Simulation summary

crystal & space group & case & functional & remark & result \\
\hline
W & No. 223 & Mn hopping between interstitial positions & RPBE on r2SCAN geometries & not checked against measurements & solution energy at the highest saddle point, relative to bulk Mn 5.59 eV \\
TiB2 & P6/mmm & Os migration by the interstitial mechanism & DFT (r2SCAN) & not checked against measurements; may not be converged with the cell's size & solution energy at the highest saddle point, relative to bulk Os 12.85 eV \\
HfB2 & P6/mmm & Mo migration by the interstitial mechanism & RPBE on r2SCAN geometries & not checked against measurements; may not be converged with the cell's size; a lower path may be missing & solution energy at the highest saddle point, relative to bulk Mo 14.62 eV \\
TaN & No. 189 & vanadium hopping between interstitial positions & optB86b-vdW on r2SCAN geometries & not checked against measurements; may not be converged with the cell's size & solution energy at the highest saddle point, relative to bulk V 8.68 eV \\
ZrB$_{2}$ & No. 191 & Mn hopping between interstitial positions & PBEsol on r2SCAN geometries & not checked against measurements; may not be converged with the cell's size & solution energy at the highest saddle point, relative to bulk Mn 9.08 eV \\